Simulation summary

According to HSE06, bromine at the oxygen position (Br_{O}) in layered LiNbO2 (sublattice concentration 1/16) has a calculated largest gap near E_F of 0.703 eV and a calculated E_LUMO − E_HOMO of 0.000 eV.